DFT results

*N2H4 → *NH2NH + *H over Ru(10-11)
functional: harmonic transition-state theory on RPBE//rev-vdW-DF2
log10 k_fwd (s⁻¹) at 200 °C: 6.0
log10 k_fwd (s⁻¹) at 300 °C: 7.2
log10 k_fwd (s⁻¹) at 400 °C: 8.1
log10 of the site-normalized backward rate constant in s⁻¹ at unit coverages, 300 °C: 0.3
log10 of the reaction probability per gas-surface collision at 300 °C: -2.1

*CH3O → *CH3 + *O over Mo(110)
functional: harmonic transition-state theory on r2SCAN+rVV10//rev-vdW-DF2
remark: the same calculation in rev-vdW-DF2 missed its lab check on barriers; a stray imaginary mode, so a lower structure may lie near
log10 k_fwd (s⁻¹) at 200 °C: 0.6
log10 k_fwd (s⁻¹) at 300 °C: 3.0
log10 k_fwd (s⁻¹) at 400 °C: 4.7
log10 of the site-normalized backward rate constant in s⁻¹ at unit coverages, 300 °C: -12.2

the reaction CH3NH2* → CH3NH* + H* on Rh(111)
functional: harmonic transition-state theory on RPBE//rev-vdW-DF2
log10 k_fwd (s⁻¹) at 200 °C: 1.0
log10 k_fwd (s⁻¹) at 300 °C: 3.2
log10 k_fwd (s⁻¹) at 400 °C: 4.7
log10 of the site-normalized backward rate constant in s⁻¹ at unit coverages, 300 °C: 4.9
log10 of the reaction probability per gas-surface collision at 300 °C: -8.9